When the etch step (*Si)SiH(OH)2 → *SiH + Si(OH)2(g) (Si(OH)2 leaving) on (111) surface of silicon with one H atop every top-layer Si atom (1.15 nm^2 surface supercell) is calculated with r2SCAN+rVV10, the ΔE_ZPE for the activation barrier is -0.07 eV and the zero-point correction to the reaction energy to the separated products is -0.07 eV.
When the reaction PH3(g) → PH2* + H* (dissociative adsorption) at two neighbouring rebonded atoms at a step's foot (bare Ge and bare Ge) on otherwise H-terminated Si(001)-(2×1) with rebonded SB steps (periodic surface cell, 4.73 nm²) is calculated with r2SCAN+rVV10, the zero-point energy correction to the activation energy from the adsorbed state is -0.11 eV, the zero-point energy correction to the transition-state energy relative to the separated reactants is -0.03 eV, the ZPE shift of the initial-state adsorption energy (before reaction) is 0.08 eV and the ΔZPE of reaction (separated reactants → product) is 0.04 eV.
When the etch step (*O)SiF3 + HF(g) + NH3(g) → *OH + NH3(g) + SiF4(g) (HF breaking the last Si-O back bond, with NH3 as the proton's relay; once the site has reacted with 1 HF) on amorphous SiO2 with 4.1 F per nm² (at the Si that starts bonded to F at 1.56, F at 1.57, F at 1.57 and O at 1.61 Å, whose 1.61 Å bond breaks, 1.45 nm² cell) is calculated with r2SCAN+rVV10 (remark: a lower adsorbed state, with the proton already passed, may exist; one patch of a glass that a learned potential made; one site of one small amorphous model; the saddle covers only a later part of the step; the surface is metastable, as it has a lower form), the ZPE correction to the activation energy from the adsorbed state is 0.03 eV.
We ran r2SCAN+rVV10 on the etch step (*N)2SiF2 + H2O(g) → (*N)SiF2(OH) + *NH (H2O breaking the Si-N back bond; once the site has reacted with 1 HF) on amorphous Si3N4 surface terminated with 4.3 NH2 and 4.3 NH per nm² (Si center, neighbors before reaction F (1.59 Å), F (1.61 Å), N (1.73 Å) and N (1.75 Å), scission of the 1.73 Å bond, 1.16 nm² cell) (remark: one patch of a glass that a learned potential made; one site of one small amorphous model; the surface is metastable, as it has a lower form) and found that its ZPE correction to the activation energy from the adsorbed state is -0.09 eV, its ZPE correction to the transition-state energy relative to the separated reactants is 0.00 eV and its zero-point energy term in the adsorption energy of the pre-reaction complex is 0.09 eV.